Crystal & Case & Functional & Remark & Result \\
\hline
amorphous Sc2O3 & one N2 molecule, at one cell's bottleneck, in a ring of 5 Sc and 5 O atoms, centred 1.63 Å from the nearest atom of the undisturbed glass, closest contact N to O 2.22 Å, at the transition state & r2SCAN+rVV10 & a learned potential made the glass; bonds of the glass change; for the intact gas, which may also react with the glass; a lower path may be missing & highest harmonic frequency from the guest-only partial Hessian 2230 cm-1; 2nd highest guest harmonic frequency in the frozen-host approximation 430 cm-1; 3rd largest harmonic wavenumber of the guest species with the host immobilized 340 cm-1; 4th highest guest harmonic frequency in the frozen-host approximation 290 cm-1; 5th highest guest harmonic frequency in the frozen-host approximation 190 cm-1 \\
Si$_{52}$N$_{56}$H$_{16}$ model of Si-rich a-SiN:H with 13% hydrogen content & one HF molecule, static geometry at the minimum-energy site of one simulation cell, centre 2.06 Å from the closest atom of the guest-free glass, closest contact H···N = 1.54 Å & r2SCAN+rVV10 & the glass is a bond-switching model; for the intact gas, which may also react with the glass & highest harmonic frequency from the guest-only partial Hessian 2280 cm-1; 2nd highest guest harmonic frequency in the frozen-host approximation 1130 cm-1; 3rd largest harmonic wavenumber of the guest species with the host immobilized 990 cm-1; 4th highest guest harmonic frequency in the frozen-host approximation 270 cm-1; 5th highest guest harmonic frequency in the frozen-host approximation 210 cm-1; 6th highest guest harmonic frequency in the frozen-host approximation 170 cm-1 \\